First-principles data

We ran a mean-field microkinetic model on rev-vdW-DF2 (worse than guessing on published processes) on thermal ALD of Al3Sc on Al/Sc-terminated Al3Sc(111) from Sc(MeCp)3, then Al(CH3)3, then H2 (doses: 10 Pa for 2 s then 100 Pa for 10 s then 100 Pa for 10 s, with 5 s purges) (remark: this model missed its lab check; growth from the precursor alone may be false; the precursor already loosens a ligand as it lands; the model has no sink for the precursor's carbon, so any that stays limits growth; no growth of Al3Sc, with solid C favoured; that may be false, as this functional puts deposition too far uphill; not yet steady) and found that its net GPC (Al, 300 °C) is 0.0087 atoms/nm² and its net GPC (Sc, 300 °C) is 0.00 atoms/nm².

When thermal ALD of NiAl on Al/Ni-terminated NiAl(110) from Ni(EtCp)2, then Al(CH3CH(CH2)CH3)3 (doses: 10 Pa for 2 s then 100 Pa for 10 s, with 5 s purges) is calculated with a mean-field microkinetic model on r2SCAN+rVV10//rev-vdW-DF2 (worse than guessing on published processes) (remark: this model missed its lab check; growth from the precursor alone may be false; the model has no sink for the precursor's carbon, so any that stays limits growth; no growth of NiAl, with solid C favoured; that may be false, as this functional puts deposition too far uphill), the net GPC (Al, 100 °C) is 0.00 atoms/nm², the net GPC (Ni, 100 °C) is 0.00 atoms/nm², the net GPC (Al, 300 °C) is 0.00 atoms/nm² and the net GPC (Ni, 300 °C) is 0.00 atoms/nm².

We ran a mean-field microkinetic model on optB88-vdW//rev-vdW-DF2 (worse than guessing on published processes) on thermal ALD of Al3Ti on Al-terminated Al3Ti(110) from TiF4, then Al(CH3CH(CH2)CH3)3 (doses: 10 Pa for 2 s then 100 Pa for 10 s, with 5 s purges) (remark: this model missed its lab check; the cycles deposit an excess of the co-reactant's metal, off the film's composition; the amount may depend on the film's assumed reach; the co-reactant alone keeps depositing its own metal; the outcome rests on a by-product's vapour pressure, which is very unsure) and found that its net GPC (Al, 300 °C) is 23000 atoms/nm², its net GPC (Ti, 300 °C) is 6.6 atoms/nm², its net GPC (Al, 400 °C) is 150000 atoms/nm² and its net GPC (Ti, 400 °C) is 3.8 atoms/nm².

When the TiAl thermal ALD recipe (first pulse: TiI₄, second pulse: Al(C₂H₅)₃, substrate: Al-terminated γ-TiAl(110)) (doses: 10 Pa for 2 s then 100 Pa for 10 s, with 5 s purges) is calculated with a mean-field microkinetic model on RPBE//rev-vdW-DF2 (worse than guessing on published processes) (remark: this model missed its lab check; saturation is unsure, as dense layers rebuild the surface; no growth of TiAl, with solid TiC favoured; that may be false, as this functional puts deposition too far uphill), the net GPC (Al, 100 °C) is 0.00 atoms/nm² and the net GPC (Ti, 100 °C) is 0.00 atoms/nm².

We ran a mean-field microkinetic model on optB88-vdW//rev-vdW-DF2 (worse than guessing on published processes) on thermal ALD of RuAl on Al-terminated RuAl(100) from Ru(dmbd)(CO)3, then Al(CH3)2Cl, then H2 (doses: 10 Pa for 2 s then 100 Pa for 10 s then 100 Pa for 10 s, with 5 s purges, dmbd: 2,3-dimethylbutadiene) (remark: this model missed its lab check; growth from the precursor alone may be false; the model has no sink for the precursor's carbon, so any that stays limits growth; self-limited growth, off the film's composition, with solid C favoured) and found that its net GPC (Al, 400 °C) is 0.68 atoms/nm² and its net GPC (Ru, 400 °C) is 0.34 atoms/nm².

When thermal ALD of IrAl on Al/Ir-terminated IrAl(110) from Ir(Me-amd)(CO)2, then Al(CH3CH(CH2)CH3)3 (doses: 10 Pa for 2 s then 100 Pa for 10 s, with 5 s purges, Me-amd: N,N'-dimethylacetamidinate) is calculated with a mean-field microkinetic model on optB88-vdW//rev-vdW-DF2 (worse than guessing on published processes) (remark: this model missed its lab check; growth from the precursor alone may be false; the precursor already loosens a ligand as it lands; the model has no sink for the precursor's carbon, so any that stays limits growth; no growth of IrAl, with solid C favoured; that may be false, as this functional puts deposition too far uphill; not yet steady), the net GPC (Al, 100 °C) is 0.00 atoms/nm² and the net GPC (Ir, 100 °C) is 0.069 atoms/nm².

When the thermal RhAl ALD sequence [RhCl(PF₃)₂]2/purge/Al(CH₃)₂Cl/purge/H₂/purge on Al/Rh-terminated RhAl(110) (doses: 10 Pa for 2 s then 100 Pa for 10 s then 100 Pa for 10 s, with 5 s purges) is calculated with a mean-field microkinetic model on RPBE//rev-vdW-DF2 (worse than guessing on published processes) (remark: this model missed its lab check; growth from the precursor alone may be false; self-limited growth, off the film's composition), the net GPC (Al, 200 °C) is 0.011 atoms/nm² and the net GPC (Rh, 200 °C) is 16 atoms/nm².

When thermal ALD of Al3Ta on Al-terminated Al3Ta(110) from Ta(N(CH3)2)5, then Al(CH3)3, then H2 (doses: 10 Pa for 2 s then 100 Pa for 10 s then 100 Pa for 10 s, with 5 s purges) is calculated with a mean-field microkinetic model on rev-vdW-DF2 (worse than guessing on published processes) (remark: this model missed its lab check; the model has no sink for the precursor's carbon, so any that stays limits growth; saturation is unsure, as dense layers rebuild the surface; the cycles deposit an excess of the co-reactant's metal, with solid C favoured; the co-reactant alone keeps depositing its own metal), the net GPC (Al, 400 °C) is 3.5 atoms/nm² and the net GPC (Ta, 400 °C) is 0.00 atoms/nm².